Calculated properties

| compound | space group | functional | result | observed |
|---|---|---|---|---|
| Lu5Sn3 | P63/mcm, No. 193 | LDA | V/N 24.5 Å^3/atom | - |
| InP2Se6Tl | P-1, No. 2 | r2SCAN | calculated band gap 1.83 eV | - |
| rutile cobalt difluoride | - | rVV10 | unit-cell parameter a 4.705 Å; c lattice constant 3.232 Å | a = 4.7, c = 3.18 Å (rutile) |
| SmPd2Al3 | P6/mmm | rVV10 | enthalpy of formation -0.81 eV/atom | - |